Task: estimate the PET-OMAD-S (machine-learned potential) result for Al3 As1 P2 [Imm2].
Answer: shear modulus (Hill average) 40.00 GPa, Young's modulus (Hill average) 102.4 GPa, Poisson's ratio (Hill average) 0.280, Vickers hardness (empirical estimate) 6.040 GPa, longitudinal speed of sound in a polycrystal 6.788 km/s and transverse speed of sound in a polycrystal 3.753 km/s

Task: estimate the PET-MAD-S 1.6 (machine-learned potential) result for Ge2 Mo1 Si2 Ta1 [Amm2].
Answer: shear modulus (Hill average) 135.3 GPa, Young's modulus (Hill average) 317.6 GPa, Poisson's ratio (Hill average) 0.174, longitudinal speed of sound in a polycrystal 6.156 km/s, transverse speed of sound in a polycrystal 3.868 km/s and elastic Debye temperature 518.3 K

Q: What does PET-OMAD-S+D3(BJ) (machine-learned potential) give for Br4 Ga1 I2 Mg1 Tl1 [C2]?
A: The shear modulus (Hill average) is 6.86 GPa, the Young's modulus (Hill average) is 18.72 GPa, the Poisson's ratio (Hill average) is 0.364, the longitudinal speed of sound in a polycrystal is 2.500 km/s, the transverse speed of sound in a polycrystal is 1.155 km/s and the elastic Debye temperature is 123.0 K.

Task: estimate the PET-OMAD-S (machine-learned potential) result for Lu1 Os4 Si4 Y1 [Cmmm].
Answer: shear modulus (Hill average) 75.64 GPa, Young's modulus (Hill average) 196.9 GPa, highest zone-centre vibration of the computed cell 446.8 cm⁻¹, energy of mixing from YOs2Si2 and LuOs2Si2 in the I4/mmm structure -0.218 meV/atom, Poisson's ratio (Hill average) 0.301 and longitudinal speed of sound in a polycrystal 4.783 km/s

Q: What does DFT-PBEsol give for Ba2 O6 Pd1 Zr1 [Fm-3m]?
A: The shear modulus (Hill average) is 96.61 GPa, the Young's modulus (Hill average) is 243.0 GPa, the elastic constant C11 is 328.9 GPa, the elastic constant C12 is 86.03 GPa, the elastic constant C44 is 82.86 GPa and the Poisson's ratio (Hill average) is 0.258.

Task: estimate the DFT-PBEsol result for Al5P2AsSb2 [R3m].
Answer: shear modulus (Hill average) 35.84 GPa, Young's modulus (Hill average) 91.28 GPa, elastic constant C11 120.6 GPa, elastic constant C12 41.82 GPa and elastic constant C13 36.33 GPa

Q: What does PET-OMAD-S (machine-learned potential) give for infinite-layer SrCuO2?
A: The shear modulus (Hill average) is 65.63 GPa, the Young's modulus (Hill average) is 166.4 GPa, the elastic constant C11 is 258.6 GPa, the elastic constant C12 is 125.8 GPa, the elastic constant C13 is 47.67 GPa and the elastic constant C33 is 168.9 GPa.

Task: estimate the PET-MAD-S 1.6 (machine-learned potential) result for Au1 Cu1 Pt1 Ti1 [I-4m2].
Answer: shear modulus (Hill average) 53.68 GPa, Young's modulus (Hill average) 145.8 GPa, elastic constant C11 206.1 GPa, elastic constant C12 142.9 GPa, elastic constant C13 149.3 GPa and elastic constant C33 255.1 GPa

Q: What does PET-OMat-S (machine-learned potential) give for Cs2LiGaCl6 [P-3m1]?
A: The shear modulus (Hill average) is 5.24 GPa, the Young's modulus (Hill average) is 13.62 GPa, the elastic constant C11 is 21.72 GPa, the elastic constant C12 is 7.99 GPa, the elastic constant C13 is 2.44 GPa and the elastic constant C33 is 33.11 GPa.

Q: What does MACE-MPA-0 (machine-learned potential) give for potassium tungstate [I-42m]?
A: The shear modulus (Hill average) is 2.93 GPa, the Young's modulus (Hill average) is 8.40 GPa, the elastic constant C11 is 30.12 GPa, the elastic constant C12 is 17.30 GPa, the elastic constant C13 is 17.98 GPa and the elastic constant C33 is 21.96 GPa.

Task: estimate the DFT-PBEsol result for Cd1 Cl6 Cs1 Sb1 [P312].
Answer: shear modulus (Hill average) 4.57 GPa, Young's modulus (Hill average) 12.37 GPa, elastic constant C11 25.15 GPa, elastic constant C12 15.77 GPa and elastic constant C13 10.39 GPa

Q: What does DFT-r2SCAN give for Al2Te3 [Imm2]?
A: The shear modulus (Hill average) is 16.80 GPa, the Young's modulus (Hill average) is 41.38 GPa, the Poisson's ratio (Hill average) is 0.232, the longitudinal speed of sound in a polycrystal is 3.294 km/s and the transverse speed of sound in a polycrystal is 1.947 km/s.